Simulation summary

We ran r2SCAN on orthorhombic Be1 Ca1 O5 Y2 in Pnma and found that its ρ_calc is 5.08 g/cm^3, its decomposition energy (negative if stable) is 97 meV per atom and its cohesive energy is 6.58 eV per atom.
We ran r2SCAN+rVV10 on InMo3Te3 in P63/m and found that its ρ_calc is 7.35 g/cm^3, its decomposition energy (negative if stable) is -9 meV per atom and its cohesive energy is 4.30 eV per atom.
We ran r2SCAN on triclinic La17 O36 Sn6 W1 in P1 and found that its ρ_calc is 6.05 g/cm^3, its decomposition energy (negative if stable) is 128 meV per atom and its cohesive energy is 6.34 eV per atom.
We ran r2SCAN+rVV10 on Ag2HgGeSe2S2 in C2 and found that its ρ_calc is 6.15 g/cm^3, its decomposition energy (negative if stable) is 21 meV per atom and its cohesive energy is 3.09 eV per atom.
When tetragonal C1 N1 Ta2 in P4/mmm is calculated with r2SCAN, the ρ_calc is 14.84 g/cm^3, the decomposition energy (negative if stable) is 177 meV per atom, the cohesive energy is 7.89 eV per atom and the total density of states (TDOS) at E_F is 0.36 per eV per atom.
When CsGaS3 in P21/c is calculated with r2SCAN+rVV10, the ρ_calc is 3.51 g/cm^3, the decomposition energy (negative if stable) is 13 meV per atom and the cohesive energy is 3.62 eV per atom.
When orthorhombic Sc4 Se1 Te3 in Cmmm is calculated with r2SCAN+rVV10, the ρ_calc is 5.56 g/cm^3, the decomposition energy (negative if stable) is 73 meV per atom, the cohesive energy is 4.81 eV per atom and the total density of states (TDOS) at E_F is 0.61 per eV per atom.
When NiZrO3 in R-3 is calculated with r2SCAN+U, the ρ_calc is 5.75 g/cm^3 and the decomposition energy (negative if stable) is 123 meV per atom.